Simulation summary

| crystal | symmetry | theory | calculated band gap [eV] | expt. |
|---|---|---|---|---|
| Ti$_2$SnB | P6$_3$/mmc | DFT (r2SCAN) | 0.00 | - |
| Li$_3$MgZn$_2$N$_3$ | Imm2 | hybrid DFT (HSE06) | 2.45 | - |
| BeO (beryllium oxide) | Pbca | hybrid DFT (HSE06) | 9.19 | BeO (P63mc): band gap 10.5 eV |
| magnesium metasilicate ilmenite | - | hybrid DFT (HSE06) | 8.19 | MgSiO3 (enstatite, Pbca): band gap 8.8 eV (300 K, normal-incidence specular reflectance) |
| KMg4As3 | P4/mmm | r2SCAN+rVV10 | 1.30 | - |
| NaBeH3 | C2/m | hybrid DFT (HSE06) | 5.51 | - |
| beta-silver cadmium iodide | I$\bar{4}$ | hybrid DFT (HSE06) | 2.86 | - |
| ThNiH$_4$ | F$\bar{4}$3m | DFT (r2SCAN) | 0.63 | - |